crystal, symmetry, system, method, remark, result, observed
SiC, Imm2, "neutral Cu_i, Si-rich limit, 30-atom supercell", PET-OMat-S (machine-learned potential), -, defect formation energy 2.5 eV, -
Ga2AlAs3, Imm2, "(010) face, 6.0 Å thick", DFT (PBEsol), -, surface energy γ 0.7 J/m2, -
ScHf4N5, I4/m, -, MACE-MPA-0 (machine-learned potential), without LO-TO splitting, highest optical phonon frequency at Γ 485 cm⁻¹, -
BaBrI, -, "neutral Va_Br in a sheet, 36-atom host supercell, chemical potentials taken from the elemental phases", SevenNet-l3i5 (machine-learned potential), -, defect formation energy 2.3 eV, -
PbSnSe2Te, R3m, "neutral Va_Te, 35-atom host supercell, chemical potentials taken from the elemental phases", r2SCAN meta-GGA, doubtful: it includes the strain energy of another functional's geometry, defect formation energy 0.8 eV, -
SrZrO3, Pnma, "(100) face, 8.8 Å thick", MACE-MPA-0 (machine-learned potential), -, surface energy γ 1.1 J/m2, -
SnO2, -, "(110) film, about 7 Å thick, with Zr for the outermost Sn", DFT (PBE), -, valence band maximum below the vacuum level 5.9 eV, -
corundum-type In2O3, -, "(0001) face, 4.9 Å thick", TPSS, -, electron affinity χ 4.1 eV, In2O3 (Ia-3): electron affinity = 4.5 eV
Sb2Te3, R-3m, "sheet, 3 layers", DFT-LDA, -, valence band maximum below the vacuum level 4.9 eV, -
ilmenite NaSbO3, R-3, "(11-20) surface, 10.7 Å film", DFT (PBEsol), -, valence band maximum below the vacuum level 7.0 eV, -
Ge2Sb2Se5, P-3m1, "sheet, 2 layers", rev-vdW-DF2, -, theoretical lowest direct band-gap energy E_dir 0.244 eV, -
zinc-blende AlN, -, "(110) face, 18.6 Å thick", HSE06@PBE, -, electron affinity χ 2.5 eV, "AlN (phase not stated): electron affinity = 1.9 eV (clean surface, approximate)"
Be2ZnCd3Te6, P1, "neutral Va_Te (site 4 of 6), 36-atom host supercell", HSE06@PBE, -, theoretical widest band gap in the vicinity of the Fermi level 2.396 eV; theoretical electronic gap between occupied and empty levels 2.396 eV, -
InGaSeTe, P3m1, "P_Te (next to 3 In), with 12.5% phosphorus", PBE+D3(BJ), doubtful, net spin magnetic moment per cell 0.312 μ_B; maximum local spin moment 0.021 μ_B, -
ordered GaAs0.8Sb0.2, Cm, "(010) face, 4.1 Å thick", HSE06@PBE, -, theoretical lowest direct band-gap energy E_dir 2.224 eV, -
4H-SnS2, P63mc, "sheet, 3 layers", PBE+D3(BJ), -, mean NN distance 2.583 Å; thickness excluding van der Waals radii 14.66 Å; mean interlayer spacing ⟨d⟩ 5.846 Å, -
ordered AlTe0.5Se0.5, R3m, "two-dimensional crystal, 4-layer slab", PBEsol+D3(BJ), doubtful, electron affinity χ 4.3 eV, -
Mg2TiGeO6, R3, "Bi_Mg (site 1 of 2), 1 out of 8", r2SCAN meta-GGA, doubtful, net spin magnetic moment per cell 1 μ_B; maximum local spin moment 0.240 μ_B, -
NiPtGeSi, Pmn21, "(100) face, 7.1 Å thick", r2SCAN meta-GGA, -, work function Φ 4.8 eV, -
Bi3SbTe6, Pm, "two-dimensional crystal, 2-layer slab", PET-MAD-S 1.6+D3(BJ) (machine-learned potential), -, cleaving energy 0.3 J/m2, -
Al2SeS, R3m, -, r2SCAN+rVV10, -, theoretical band gap 1.5 eV, -
Fe4Co, -, "(100) film, about 11 Å thick ({211} on the underlying cubic axes), with Mn for the outermost Fe", DFT (PBEsol), -, density of states N(E) averaged over approximately E_F ± 0.2 eV 0.930 states/eV per atom; spin polarization near the Fermi level 2.27 %; maximum local spin moment 3.146 μ_B, -
LiGaS2, R3m, -, DFT (PBE), -, bulk modulus B_0 38 GPa, -
CoPd3, Pm-3m, "(111) face, 8.9 Å thick", DFT (PBE), -, surface energy γ 1.4 J/m2, -